DFT results

## Pd5SbSe2 (I4/mmm, #139)
r²SCAN+rVV10 results
CIELAB lightness L*: 81
a* (CIELAB colour): -3
b* value: 2
C* (CIELAB color): 4

## LaInAl3 (Imma, #74)
r²SCAN results
CIELAB lightness L*: 87
a* (CIELAB colour): 0.00
b* value: 2
C* (CIELAB color): 2

## Mg4RhZn3 (P4/mmm, #123)
r²SCAN results
CIELAB lightness L*: 89
a* (CIELAB colour): 4
b* value: 2
C* (CIELAB color): 5

## Fe4Zn5 (I4/mmm, #139)
r²SCAN results
CIELAB lightness L*: 79
a* (CIELAB colour): 0.00
b* value: 6
C* (CIELAB color): 6